compound  space group  system  method  residual C vacancy count  residual Si vacancy count  total number of atoms left in interstitial, off-lattice or antisite positions  number of atoms relocated to another lattice site of their own species  final PKA displacement [angstrom]
cubic SiC (silicon carbide)  F-43m  lattice C atom given an initial recoil energy, PKA coordinated by 4 Si, 184-atom supercell, 0 K, recoil direction [-0.2 -1 -0.57], 29° from the direction to a bonded neighbor, impact parameter 0.9 Å with the Si atom 1.6 Å ahead, single trajectory, PKA energy 81 eV  r2SCAN molecular dynamics  1  0.00  2  0.00  4.6